DFT results

Si2CO6 (C222), external pressure of 2.5 GPa by MACE-MPA-0+D3(BJ) (machine-learned potential) -> average volume per atom 11.5 Å³/atom
zinc-blende SiGe (F-43m) by GFN1-xTB (tight binding) -> average volume per atom 23.1 Å³/atom
spinel Lu2CdSe4, +1% (110) biaxial strain by PBEsol -> average volume per atom 27.1 Å³/atom
ordered Cd0.5Mg0.5WO4 (P2) by SevenNet-0 (machine-learned potential) -> average volume per atom 12.4 Å³/atom